Computed values

HISS gives a C_O center in HfZrO4 (space group Pc) (O site, 2 Hf + 2 Zr neighbours at a mean 2.19 Å, net moment 0 μB at charge +2 and 1 μB at charge +1, metastable form at charge +2) (remark: one charge is never the lowest (negative U); the host also self-traps holes; such barriers missed their lab check, and real ones can be far lower) a classical capture barrier from the configuration-coordinate curves (hole capture at charge +1) of 0.68 eV and a Marcus capture barrier (hole capture at charge +1) of 0.55 eV.
DFT-r2SCAN predicts that a N_i center in bixbyite In2O3 (space group Ia-3) (total magnetic moment 2 μB for q = +1 and 1 μB for q = 0) (remark: the host also self-traps holes; such barriers missed their lab check, and real ones can be far lower) has a classical capture barrier from the configuration-coordinate curves (hole capture at charge 0) of 0.12 eV.
DFT-HSE06 gives a nearest-neighbor Se_Si–Sn_Si pair in diamond cubic Si (total magnetic moment 1 μB for q = +1 and 0 μB for q = 0) (remark: from an extrapolated curve; such barriers missed their lab check, and real ones can be far lower) a classical capture barrier from the configuration-coordinate curves (electron capture at charge +1) of 0.82 eV.
DFT-HSE06 predicts that a nearest-neighbor V_Al–V_N pair in wurtzite AlN (total magnetic moment 1 μB for q = -1 and 0 μB for q = -2) (remark: the carrier changes its orbital on the way; from an extrapolated curve; such barriers missed their lab check, and real ones can be far lower) has a classical capture barrier from the configuration-coordinate curves (hole capture at charge -2) of 0.68 eV.
HISS gives a nearest-neighbor Mg_Hf–V_O pair in monoclinic HfO2 (space group P2_1/c) (at the O site with 3 Hf neighbors (average distance 2.08 Å), spin moment 0 μB in the +2 charge state and 1 μB in the +1 charge state) (remark: one charge is never the lowest (negative U); the carrier changes its orbital on the way; one vibration describes it poorly; the host also self-traps holes; such barriers missed their lab check, and real ones can be far lower) a classical capture barrier from the configuration-coordinate curves (hole capture at charge +1) of 0.57 eV.
DFT-r2SCAN gives a nearest-neighbor Ge_Si–Na_i pair in quartz (SiO2) (space group P3_221) (net magnetization 0 μB (q = +1), 1 μB (q = 0), metastable geometry for q = +1) (remark: one charge is never the lowest (negative U); one vibration describes it poorly; such barriers missed their lab check, and real ones can be far lower) a classical capture barrier from the configuration-coordinate curves (hole capture at charge 0) of 0.87 eV.
DD-r²SCAN gives an Os_Zn center in B4 ZnO (net magnetization 2 μB (q = +2), 3 μB (q = +1), metastable geometry for q = +2) (remark: a lower electronic state was found; the spin is unsure; from an extrapolated curve; such barriers missed their lab check, and real ones can be far lower) a classical capture barrier from the configuration-coordinate curves (electron capture at charge +2) of 0.03 eV, a Marcus capture barrier (electron capture at charge +2) of 0.02 eV, a classical capture barrier from the configuration-coordinate curves (hole capture at charge +1) of 0.50 eV and a Marcus capture barrier (hole capture at charge +1) of 0.24 eV.
DFT-r2SCAN predicts that an Al_Y center in cubic Y2O3 (at the Y site with 6 O neighbors (average distance 2.28 Å), spin moment 1 μB in the +1 charge state and 0 μB in the 0 charge state) (remark: such barriers missed their lab check, and real ones can be far lower) has a classical capture barrier from the configuration-coordinate curves (electron capture at charge +1) of 2.35 eV.
DFT-r2SCAN gives Cd on Zr's site in monoclinic ZrO2 (space group P21/c) (net spin 1 μB at charge +1 and 0 μB at charge 0) (remark: the same atoms are lower as another defect; the host also self-traps holes; from an extrapolated curve; such barriers missed their lab check, and real ones can be far lower) a classical capture barrier from the configuration-coordinate curves (hole capture at charge 0) of 0.14 eV and a Marcus capture barrier (hole capture at charge 0) of 0.16 eV.
DD-r²SCAN gives a nearest-neighbor Si_C–F_i pair in 4H-SiC (C site with quasi-cubic stacking, spin magnetic moments of 1 μB in the +2 charge state and 0 μB in the +1 charge state, with the +2 state in a metastable atomic configuration) (remark: one charge is never the lowest (negative U); such barriers missed their lab check, and real ones can be far lower) a classical capture barrier from the configuration-coordinate curves (hole capture at charge +1) of 0.01 eV and a Marcus capture barrier (hole capture at charge +1) of 0.02 eV.
HISS gives a Sc_Al center in α-Al2O3 (total magnetic moment 0 μB for q = 0 and 1 μB for q = -1) (remark: the carrier changes its orbital on the way; from an extrapolated curve; such barriers missed their lab check, and real ones can be far lower) a classical capture barrier from the configuration-coordinate curves (electron capture at charge 0) of 0.00 eV.
HISS gives a vanadium substitutional on Ti in anatase TiO2 (total magnetic moment 0 μB for q = +1 and 1 μB for q = 0) (remark: the carrier changes its orbital on the way; from an extrapolated curve; such barriers missed their lab check, and real ones can be far lower) a classical capture barrier from the configuration-coordinate curves (electron capture at charge +1) of 0.29 eV.
DFT-r2SCAN gives Al on Si's site next to C on Si's site in β-Si3N4 (space group P63/m) (net spin 1 μB at charge 0 and 0 μB at charge -1, in a metastable form at charge 0) (remark: from an extrapolated curve; such barriers missed their lab check, and real ones can be far lower) a classical capture barrier from the configuration-coordinate curves (hole capture at charge -1) of 0.03 eV and a Marcus capture barrier (hole capture at charge -1) of 0.04 eV.
DFT-HSE06 predicts that N on O's site in rutile SnO2 (space group P42/mnm) (net spin 2 μB at charge +3 and 1 μB at charge +2) (remark: it has rearranged away from the named sites; one charge is never the lowest (negative U); from an extrapolated curve; such barriers missed their lab check, and real ones can be far lower) has a classical capture barrier from the configuration-coordinate curves (electron capture at charge +3) of 0.04 eV.
DFT-HSE06 gives a nearest-neighbor Zr_Ga–V_O pair in beta-Ga2O3 (6 O around the Ga site (mean 2.00 Å) and 3 Ga around the O site (mean 1.87 Å), M = 0 μ_B for charge +1, 1 μ_B for charge 0) (remark: the pair isn't bound at some charges; such barriers missed their lab check, and real ones can be far lower) a classical capture barrier from the configuration-coordinate curves (electron capture at charge +1) of 0.27 eV.
HISS gives Sn on Zn's site in ZnTe (space group F-43m) (net spin 1 μB at charge +1 and 0 μB at charge 0) (remark: such barriers missed their lab check, and real ones can be far lower) a classical capture barrier from the configuration-coordinate curves (electron capture at charge +1) of 0.98 eV, a Marcus capture barrier (electron capture at charge +1) of 1.01 eV, a classical capture barrier from the configuration-coordinate curves (hole capture at charge 0) of 1.09 eV and a Marcus capture barrier (hole capture at charge 0) of 0.74 eV.
DD-r²SCAN gives a Ni_La center in hexagonal La2O3 (space group P-3m1) (total magnetic moment 5 μB for q = +2 and 4 μB for q = +1) (remark: the same atoms are lower as another defect; the spin is unsure; one vibration describes it poorly; the host also self-traps holes; from an extrapolated curve; such barriers missed their lab check, and real ones can be far lower) a classical capture barrier from the configuration-coordinate curves (hole capture at charge +1) of 0.00 eV.
DD-r²SCAN predicts that an Au_Ge center in rutile GeO2 (space group P4_2/mnm) (total magnetic moment 1 μB for q = 0 and 2 μB for q = -1) (remark: from an extrapolated curve; such barriers missed their lab check, and real ones can be far lower) has a classical capture barrier from the configuration-coordinate curves (hole capture at charge -1) of 0.80 eV.
HISS predicts that a V_O center in bromellite (BeO) (net magnetization 1 μB (q = -3), 0 μB (q = -4), metastable geometry for q = -3) (remark: one charge is never the lowest (negative U); the same atoms are lower as another defect; an unsure charge correction; the carrier changes its orbital on the way; one vibration describes it poorly; such barriers missed their lab check, and real ones can be far lower) has a classical capture barrier from the configuration-coordinate curves (electron capture at charge -3) of 0.00 eV and a Marcus capture barrier (electron capture at charge -3) of 0.02 eV.
DD-r²SCAN predicts that an Ir_Ga center in ZB GaAs (total magnetic moment 2 μB for q = 0 and 3 μB for q = -1) (remark: the spin is unsure; the carrier changes its orbital on the way; such barriers missed their lab check, and real ones can be far lower) has a classical capture barrier from the configuration-coordinate curves (electron capture at charge 0) of 0.25 eV, a Marcus capture barrier (electron capture at charge 0) of 0.26 eV and a Marcus capture barrier (hole capture at charge -1) of 0.95 eV.
HISS predicts that a nearest-neighbor Zn_Ga–V_Ga pair in alpha-GaN (net magnetization 2 μB (q = 0), 3 μB (q = -1), metastable geometry for q = 0) (remark: the same atoms are lower as another defect; may be a broken-symmetry spin state; the spin is unsure; the carrier's state changes on the way, so the curve is extrapolated; the carrier changes its orbital on the way; from an extrapolated curve; such barriers missed their lab check, and real ones can be far lower) has a classical capture barrier from the configuration-coordinate curves (electron capture at charge 0) of 1.18 eV.
DFT-r2SCAN gives a B_N center in c-BN (total magnetic moment 0 μB for q = +2 and 1 μB for q = +1) (remark: the spin is unsure; one charge would lose its carrier to a band; such barriers missed their lab check, and real ones can be far lower) a classical capture barrier from the configuration-coordinate curves (hole capture at charge +1) of 0.23 eV and a Marcus capture barrier (hole capture at charge +1) of 0.21 eV.
DFT-r2SCAN predicts that a nearest-neighbor Sn_Ga–V_Zn pair in InGaZnO4 (space group P2/m) (ordered cations, spin moment of 1 μB in the 0 charge state and 0 μB in the -1 charge state) (remark: one charge is never the lowest (negative U); such barriers missed their lab check, and real ones can be far lower) has a classical capture barrier from the configuration-coordinate curves (electron capture at charge 0) of 0.64 eV.
DFT-r2SCAN predicts that a vanadium substitutional on Mg in MgO (space group Fm-3m) (total magnetic moment 0 μB for q = +3 and 1 μB for q = +2) (remark: such barriers missed their lab check, and real ones can be far lower) has a classical capture barrier from the configuration-coordinate curves (hole capture at charge +2) of 0.15 eV and a Marcus capture barrier (hole capture at charge +2) of 0.15 eV.